At the DFT-r2SCAN level, Zn₄CdS₃Te₂ (space group R3m, #160) (under 2 GPa pressure) shows a computed smallest direct gap of 0.862 eV.